DFT results

Nb3Mo (Fmmm, No. 69) | PET-OMAD-S (machine-learned potential) | average volume per atom: 16.9 Å³/atom
UB2O6 (C2/c), sheet, 2 layers | r²SCAN+D3(BJ) (remark: doubtful) | harmonic average of the effective mass of holes over crystal directions: 5.319 mₑ
TaSiTe (P4/nmm, No. 129), isolated sheet, 2 ML | r²SCAN+D3(BJ) | density of states within about 0.2 eV of the Fermi energy: 0.393 states/eV per atom
CsPrS2 (R-3m, No. 166) | DFT (PBEsol) | average volume per atom: 30.0 Å³/atom
Sc2S2Te(010) slab (Immm, No. 71), d_slab = 12.6 Å | hybrid DFT (HSE06) | conduction band minimum below the vacuum level: 3.90 eV
Si2CSn (Fmm2) | PET-OMat-S (machine-learned potential) | min. optical phonon freq. at Γ (imag. as negative): 142.0 cm⁻¹
InAl2As3 (Pmn21), (100) surface, 8.2 Å film | hybrid DFT (HSE06) | mean nearest-neighbor separation: 2.468 Å | extent of the slab's atomic coordinates along the surface normal: 6.950 Å | minimum interatomic distance: 2.426 Å
LaHCl2 (R3m, No. 160) | optB88-vdW (remark: doubtful) | harmonic average of the effective mass of holes over crystal directions: 3.464 mₑ
ordered AlAs0.8Sb0.2 (Cm, No. 8), Si_{As} defect (site 2 of 4), 1-in-20 replacement | DFT (r2SCAN) | energy of substitution: 2.23 eV
CdZn4O5 (I-4), P substituting for O (next to 1 Cd and 3 Zn), 1 in 15 | DFT (r2SCAN) | total magnetic moment per cell: 1 Bohr magnetons | largest on-site spin moment: 0.332 Bohr magnetons
CaMgP(100) slab (I4/mmm, No. 139), d_slab = 4.1 Å | TASK | conduction band minimum below the vacuum level: 1.94 eV
Y2Fe2CSi2 (C2/m, No. 12), V_{Y}⁰ defect, relative to the pure elements, supercell of 28 atoms | r²SCAN+rVV10 | defect formation enthalpy ΔHf: 4.73 eV